Ti2Zr2HfN5 [I4/mmm, No. 139] was studied in PBE, where its density of states within about 0.4 eV of the Fermi level equals 0.406 states/eV per atom.